Simulation summary

formula	symmetry	method	remark	low-frequency dielectric constant	experiment
NbS3-I	P-1	r2SCAN and r2SCAN+rVV10	-	10.4	-
YSbF8	P2_1/m, no. 11	r²SCAN	-	6.0	-
RbLi(NH2)2	Pnma, no. 62	r2SCAN and r2SCAN+rVV10	-	8.1	-
BaBi2Mo4O16	C2/c	r²SCAN	-	25.6	-
Ba2Mn(BO3)2	R-3m	r2SCAN+U and HSE06	-	12.9	-
LiUO3 (lithium uranium oxide)	R3c, no. 161	r2SCAN+U and HSE06	-	24.7	-
Ag2GeO3	P212121	r²SCAN	-	9.6	-
Ni2O(BO3)	Pnma, no. 62	r2SCAN+U and HSE06	-	10.8	-
Sr4Ti3IrO12	P4/m	r2SCAN+U and HSE06	-	79.6	-
Ag2VO2(PO4)	C2/m, no. 12	r²SCAN	has imaginary modes	17.4	-
orthorhombic GdAlO3	-	PBEsol	-	19.9	static permittivity 19.5 (orthorhombic, microwave frequencies)
ScHfWO6	P42nm	r2SCAN+U and HSE06	-	34.6	-
Ba2SmInSe5 (barium samarium indium selenide)	Cmc2_1, no. 36	r2SCAN and r2SCAN+rVV10	-	13.4	-
Bi2CoO3(SO4)	Pbcm	r2SCAN+U+rVV10 and HSE06	-	16.2	-
alpha-BiB3O6	-	r²SCAN	-	8.6	static permittivity 13.8 (α, single crystal, 298 K, component eps33, constant stress)
tetracalcium phosphate (Ca4O(PO4)2)	-	r²SCAN	-	10.4	-